{"compound": "WTi2C2Si", "space_group": "P3m1", "system": "neutral Si vacancy (next to 3 Ti and 3 W), 48-atom cell", "method": "r²SCAN", "mean outward shift of the defect site's first shell of neighbours [Å]": 0.057, "largest shift of a host atom [Å]": 0.153}
{"compound": "ordered In0.375Ga0.625As", "space_group": "Fmm2", "system": "V_As^{0} (next to 4 Ga), 32-atom supercell", "method": "r²SCAN", "mean outward shift of the defect site's first shell of neighbours [Å]": -0.043, "largest shift of a host atom [Å]": 0.551}
{"compound": "InNiCoSb", "space_group": "Pmma", "system": "V_In^{0}, 32-atom supercell", "method": "r²SCAN", "mean outward shift of the defect site's first shell of neighbours [Å]": -0.079, "largest shift of a host atom [Å]": 0.103}
{"compound": "Ca2GaBi4", "space_group": "I4/mmm", "system": "neutral Bi vacancy, 28-atom cell", "method": "r²SCAN", "mean outward shift of the defect site's first shell of neighbours [Å]": -0.006, "largest shift of a host atom [Å]": 0.081}